1. La3 Ru1 [Pnma]: r²SCAN interband ε2 (3 eV) 13, interband ε2 (5 eV) 5.7
2. Cu1 Lu1 Sn1 [P6₃/mmc]: r²SCAN interband ε2 (3 eV) 11, interband ε2 (5 eV) 9.5
3. Pt4 Sc1 Si2 Y1 [Amm2]: r²SCAN interband ε2 (3 eV) 17, interband ε2 (5 eV) 9.4
4. fcc Sc: r²SCAN interband ε2 (3 eV) 8.9, interband ε2 (5 eV) 2.2
5. BaCu2Ga2 [C2/c]: r²SCAN interband ε2 (0.5 eV) 59, interband ε2 (0.75 eV) 37, interband ε2 (1 eV) 28, interband ε2 (1.25 eV) 27, interband ε2 (1.5 eV) 23, interband ε2 (2 eV) 17
6. Ni4 Pt5 Rh1 [P4/mmm]: r²SCAN interband ε2 (3 eV) 13, interband ε2 (5 eV) 5.2
7. Rh1 Sn1 Y1 [Pnma]: r²SCAN interband ε2 (3 eV) 10, interband ε2 (5 eV) 7.9
8. Ca1 Se4 Y3 [I4/mmm]: r²SCAN interband ε2 (0.5 eV) 73, interband ε2 (0.75 eV) 17, interband ε2 (1 eV) 4.9, interband ε2 (1.25 eV) 2.3, interband ε2 (1.5 eV) 1.5, interband ε2 (2 eV) 1.1